nickel selenide Ni₃Se₂ (space group R32, no. 155), in the Ni₃S₂ lattice
functional: DFT (PBEsol)
average DOS within approximately ±0.2 eV of the Fermi level: 0.336 states/eV per atom

sodium aluminum telluride NaAlTe₂ (space group I4/mcm, no. 140), uniaxial [100] strain of +4.5%
functional: SCAN
effective mass of electrons: 0.31 m0